Crystal & Symmetry & Functional & Remark & E$_{mix}$ (ref. LaSn$_{2}$Sb and LaSi$_{2}$Sb, both P4/mmm) [meV/atom] \\
\hline
orthorhombic ordered LaSn$_{1.5}$Si$_{0.5}$Sb & Fmmm & r2SCAN meta-GGA & doubtful: the cell and its end members may not have kept one structure & 21.88 \\
orthorhombic LaSnSiSb & Pmmm & r2SCAN meta-GGA & doubtful: the cell and its end members may not have kept one structure & 16.21 \\